According to DFT (r2SCAN), InRhZr in Pnma, No. 62 has an enthalpy of formation of -0.70 eV/atom.
At the DFT (r2SCAN) level, Sn-119 Mossbauer data on Ca5Sn5Zn2 in Immm, No. 71 shows an average isomer shift relative to CaSnO3 or SnO2 of 2.03 mm/s.